| crystal | space group | theory | λ at the reflectance dip [nm] | reflectivity at the dip [%] |
|---|---|---|---|---|
| Ca2PtCuAl4 | Amm2 | r2SCAN meta-GGA | 580 | 49 |
| Au3TiTe4 | P-43m, no. 215 | r²SCAN+rVV10 | 480 | 25 |
| Sc3Ru3Ge2P | P-62m | r2SCAN meta-GGA | 460 | 46 |
| Ti3Pt | Pm-3n, no. 223 | r2SCAN meta-GGA | 400 | 41 |